{"compound": "Sr₂Ru₂NiIrAs₄", "space_group": "C222, orthorhombic", "system": "-1.2% equibiaxial strain in (010)", "method": "r2SCAN+SOC", "density of states N(E) averaged over approximately EF ± 0.2 eV [states/eV per atom]": 0.513, "strain-induced change in total energy [meV per atom]": 2.689, "⟨σ∥⟩ (tension positive) [GPa]": -1.906}
{"compound": "In₂Ga₃AsBi₄", "space_group": "R3m, rhombohedral", "system": "keeping the In₂Al₃AsBi₄ lattice", "method": "DFT-HSE06", "density of states N(E) averaged over approximately EF ± 0.2 eV [states/eV per atom]": 0.080}